DFT results

According to r2SCAN+SOC, a neutral native Zn interstitial in ordered Cd0.625Zn0.375Se (P3m1, No. 156) (48-atom cell, from the pure elements) (remark: doubtful: it includes the strain energy of another functional's geometry) has a defect formation energy of 1.97 eV.